First-principles data

Task: estimate the r2SCAN result for Pr$_{2}$Ti$_{3}$O$_{8}$Cl$_{2}$ (space group Pbcn).
Answer: electron m* (∥ c) 5.0 m0

Q: What does r2SCAN+rVV10 give for CaLaAgSe$_{3}$ (space group P2$_{1}$/m)?
A: The electron effective mass along [010] is 0.37 m0, the effective electron mass at 2° to the a direction is 0.38 m0 and the m$_{e}$* at 2° from the ab-plane normal is 3.0 m0.

Task: estimate the r2SCAN+rVV10 result for BaAg2GeTeS3 (space group P1).
Answer: electron effective mass along a direction 15° from [11$\bar{1}$] 0.42 m0, m$_{e}$* at 19° from the ab-plane normal 0.56 m0 and electron effective mass along a direction 15° from [1$\bar{1}$0] 0.68 m0

Q: What does r2SCAN+rVV10 give for C$_{10}$H$_{12}$ClNO$_{3}$S (space group P$\bar{1}$)?
A: The electron effective mass along a direction 6° from [110] is 2.3 m0, the electron effective mass along a direction 16° from [1$\bar{1}$$\bar{1}$] is 7.4 m0 and the m$_{e}$* at 15° from the ab-plane normal is 16 m0.

Task: estimate the r2SCAN result for KCoCrSe$_{3}$ (space group P2$_{1}$/m).
Answer: electron effective mass along [010] 1.2 m0 and m$_{e}$* at 3° from the ab-plane normal 23 m0

Task: estimate the r2SCAN result for BaPtV$_{2}$O$_{8}$ (space group P$\bar{3}$).
Answer: effective mass of electrons in the (001) plane 2.9 m0 and electron m* (∥ c) 30 m0

Task: estimate the r2SCAN+rVV10 result for C14H12O3 (space group P-1).
Answer: effective electron mass at 5° to the a direction 1.3 m0 and effective mass of electrons (8° from the normal to the a–c plane) 12 m0

Q: What does r2SCAN+rVV10 give for C$_{7}$H$_{14}$ClN$_{10}$O$_{6}$Sm (space group P$\bar{1}$)?
A: The electron effective mass along a direction 9° from [1$\bar{1}$0] is 8.8 m0, the electron effective mass along a direction 7° from [101] is 22 m0 and the electron effective mass along a direction 15° from [11$\bar{1}$] is 40 m0.

Q: What does r2SCAN+rVV10 give for Ba$_{2}$Np$_{3}$Se$_{8}$ (space group C2/m)?
A: The electron effective mass along [010] is 22 m0.

Task: estimate the r2SCAN result for RbCd$_{2}$F$_{5}$ (space group Immm).
Answer: electron effective mass along [010] 0.47 m0, electron mass parallel to the a-axis 0.48 m0 and electron m* (∥ c) 0.49 m0

Task: estimate the r2SCAN+U result for LaCrSeO$_{6}$ (space group P$\bar{3}$1c).
Answer: effective mass of electrons in the (001) plane 4.9 m0 and electron m* (∥ c) 3.2 m0

Q: What does r2SCAN+rVV10 give for palladium sulfite (PdSO$_{3}$) (space group P2$_{1}$/m)?
A: The electron mass parallel to the a-axis is 1.6 m0, the conduction-band effective mass normal to the (001) plane is 5.1 m0 and the electron effective mass along [010] is 5.3 m0.

Q: What does r2SCAN+rVV10 give for C$_{10}$H$_{14}$O$_{3}$S$_{2}$ (space group P2$_{1}$)?
A: The effective electron mass at 6° to the a* axis is 3.2 m0, the electron effective mass along [010] is 9.5 m0 and the electron effective mass at 6° from the c axis is 11 m0.

Task: estimate the r2SCAN+rVV10 result for Ag2Se (space group P4/nmm).
Answer: effective mass of electrons in the (001) plane 0.15 m0 and electron m* (∥ c) 0.89 m0
Measurements on Ag2Se (P212121) find an electron mass of 0.12 m_e.

Q: What does r2SCAN+rVV10 give for Ba$_{2}$CdS$_{3}$ (space group Pnma)?
A: The electron effective mass along [010] is 0.35 m0, the electron mass parallel to the a-axis is 0.58 m0 and the electron m* (∥ c) is 0.92 m0.

Q: What does r2SCAN+U give for Mn$_{2}$PaNbO$_{8}$ (space group P1)?
A: The effective mass of electrons (23° from the normal to the a–c plane) is 1.7 m0, the effective electron mass at 11° to the a direction is 2.4 m0 and the electron effective mass along a direction 11° from [1$\bar{1}$1] is 8.7 m0.

Task: estimate the r2SCAN result for Ba$_{4}$CoI$_{2}$O$_{12}$ (space group R$\bar{3}$m).
Answer: effective mass of electrons in the (001) plane 0.41 m0 and electron m* (∥ c) 1.1 m0

Task: estimate the r2SCAN result for CeYO$_{2}$Te (space group I4mm).
Answer: effective mass of electrons in the (001) plane 1.5 m0 and electron m* (∥ c) 9.6 m0

Task: estimate the r2SCAN+U result for Li3Co3FeO8 (space group C2/m).
Answer: effective electron mass at 4° to the a direction 1.5 m0, electron effective mass along [010] 2.7 m0 and m$_{e}$* at 4° from the ab-plane normal 5.7 m0

Q: What does r2SCAN+rVV10 give for Ag$_{3}$TeS$_{3}$Br (space group R3m)?
A: The effective mass of electrons in the (001) plane is 0.25 m0 and the electron m* (∥ c) is 0.44 m0.

Task: estimate the r2SCAN+rVV10 result for Tl2UTe2Br2 (space group P-1).
Answer: electron mass parallel to the a-axis 4.7 m0, electron effective mass along a direction 14° from [01$\bar{1}$] 21 m0 and electron effective mass along a direction 10° from [011] 36 m0

Q: What does r2SCAN+rVV10 give for NaCa2GaCl6 (space group R3)?
A: The effective mass of electrons in the (001) plane is 1.2 m0 and the electron m* (∥ c) is 0.94 m0.

Q: What does r2SCAN give for cerium fluorosulfide (CeSF) (space group P4/nmm)?
A: The effective mass of electrons in the (001) plane is 0.30 m0 and the electron m* (∥ c) is 1.2 m0.

Task: estimate the r2SCAN result for SrP2 (space group P21/c).
Answer: electron m* (∥ c) 0.30 m0, effective electron mass along a* 0.93 m0 and electron effective mass along [010] 1.0 m0

Task: estimate the r2SCAN result for CsNaSnO$_{3}$ (space group Cmcm).
Answer: electron m* (∥ c) 0.33 m0, electron effective mass along [010] 0.42 m0 and electron mass parallel to the a-axis 0.48 m0

Task: estimate the r2SCAN+rVV10 result for C13H11Cl2NO4 (space group P-1).
Answer: electron mass parallel to the a-axis 10 m0

Task: estimate the r2SCAN+rVV10 result for LaH$_{2}$I (space group R$\bar{3}$m).
Answer: effective mass of electrons in the (001) plane 1.5 m0 and electron m* (∥ c) 6.4 m0

Task: estimate the r2SCAN+rVV10 result for aluminum thiophosphate (AlPS$_{4}$) (space group P2$_{1}$/c).
Answer: electron effective mass along [010] 0.68 m0, electron effective mass at 5° from the c axis 0.71 m0 and effective electron mass at 5° to the a* axis 4.5 m0

Q: What does r2SCAN give for Tl$_{2}$BiF$_{5}$ (space group Immm)?
A: The electron mass parallel to the a-axis is 0.34 m0, the electron effective mass along [010] is 1.5 m0 and the electron m* (∥ c) is 3.0 m0.

Q: What does r2SCAN+rVV10 give for Na$_{2}$Tl$_{3}$InBr$_{6}$ (space group C2/m)?
A: The electron effective mass at 4° from the c axis is 0.37 m0, the electron effective mass along [010] is 0.38 m0 and the effective electron mass at 4° to the a* axis is 0.48 m0.

Task: estimate the r2SCAN result for Pb$_{3}$Al$_{2}$F$_{12}$ (space group P2$_{1}$/c).
Answer: effective electron mass at 4° to the a direction 1.2 m0, electron effective mass along [010] 1.5 m0 and m$_{e}$* at 4° from the ab-plane normal 1.7 m0

Q: What does r2SCAN give for HgSnF$_{6}$ (space group R$\bar{3}$)?
A: The effective mass of electrons in the (001) plane is 0.57 m0 and the electron m* (∥ c) is 0.49 m0.